Relaxed structures from a DFT study of the reaction NH3* → NH2* + H* on Ru(10-15) precovered with 2.2 tmm per nm²

They can include metastable forms and reference structures, such as a clean host or a free molecule. Learned potentials proposed many of the starting structures, and made any amorphous part.

A slab (C12H18Ru80), relaxed in rev-vdW-DF2 with the first 40 atoms held:
110
Lattice="12.5651 0 0 -1.1695 10.7792 0 0 0 22.5" pbc="T T F"
Ru 6.883 0.747 6
Ru 6.591 3.442 6
Ru 6.299 6.136 6
Ru 6.006 8.831 6
Ru 0.308 0.034 6.134
Ru 0.016 2.728 6.134
Ru -0.276 5.423 6.134
Ru -0.569 8.118 6.134
Ru 4.544 1.856 6.804
Ru 4.252 4.551 6.804
Ru 3.96 7.246 6.804
Ru 3.667 9.941 6.804
Ru 10.535 1.143 6.937
Ru 10.242 3.838 6.937
Ru 9.95 6.533 6.937
Ru 9.657 9.227 6.937
Ru 2.498 0.271 7.607
Ru 2.205 2.966 7.607
Ru 1.913 5.661 7.607
Ru 1.621 8.355 7.607
Ru 8.196 2.252 7.741
Ru 7.903 4.947 7.741
Ru 7.611 7.642 7.741
Ru 7.318 10.337 7.741
Ru 0.159 1.381 8.411
Ru -0.134 4.075 8.411
Ru -0.426 6.77 8.411
Ru -0.718 9.465 8.411
Ru 6.149 0.667 8.544
Ru 5.857 3.362 8.544
Ru 5.564 6.057 8.544
Ru 5.272 8.752 8.544
Ru 10.385 2.49 9.214
Ru 10.092 5.185 9.214
Ru 9.8 7.88 9.214
Ru 9.508 10.574 9.214
Ru 3.81 1.777 9.348
Ru 3.518 4.471 9.348
Ru 3.225 7.166 9.348
Ru 2.933 9.861 9.348
Ru 8.346 0.907 10.016
Ru 8.051 3.602 10.017
Ru 7.766 6.295 10.016
Ru 7.473 8.985 10.029
Ru 1.762 0.192 10.114
Ru 1.476 2.887 10.122
Ru 1.183 5.58 10.115
Ru 0.899 8.28 10.13
Ru 5.993 2.014 10.771
Ru 5.702 4.707 10.774
Ru 5.42 7.408 10.753
Ru 5.119 10.095 10.775
Ru 11.981 1.292 10.942
Ru 11.673 3.995 10.936
Ru 11.385 6.692 10.93
Ru 11.091 9.385 10.948
Ru 3.626 3.121 11.624
Ru 3.341 5.811 11.633
Ru 3.05 8.513 11.641
Ru 3.917 0.42 11.652
Ru 9.651 2.412 11.701
Ru 9.342 5.106 11.73
Ru 9.041 7.784 11.744
Ru 8.739 10.496 11.722
Ru 1.602 1.568 12.319
Ru 1.265 4.216 12.334
Ru 0.987 6.929 12.327
Ru 0.715 9.599 12.329
Ru 7.529 0.801 12.454
Ru 7.292 3.495 12.503
Ru 6.955 6.239 12.455
Ru 6.676 8.891 12.486
Ru 11.937 2.666 13.128
Ru 11.586 5.375 13.087
Ru 11.309 8.004 13.083
Ru 4.996 4.659 13.239
Ru 4.631 7.284 13.247
Ru 11.016 10.743 13.162
Ru 5.249 1.935 13.255
Ru 4.431 10.008 13.315
C 7.917 3.41 14.587
H 9.749 0.294 14.72
H 8.432 2.464 14.797
H 8.54 4.288 14.792
H 6.804 9.067 14.928
C 9.597 10.701 14.862
C 6.541 3.475 15.029
C 5.919 9.727 14.979
C 0.548 0.26 15.157
C 11.806 0.856 15.188
C 11.591 2.305 15.194
C 5.893 4.753 15.174
H 1.428 0.902 15.261
C 5.803 2.26 15.289
H 6.58 5.598 15.294
C 4.627 7.619 15.336
C 4.671 9.079 15.316
H 9.661 9.682 15.258
C 3.488 9.889 15.31
H 2.527 9.373 15.387
H 6.157 10.713 15.381
H 10.571 2.611 15.46
H -0.502 10.031 15.567
H 4.68 0.111 15.736
H 6.399 1.438 15.691
H -0.216 2.877 15.748
H 3.675 7.198 15.695
H 4.856 2.402 15.833
H 5.49 7.163 15.831
H 5.033 4.788 15.858
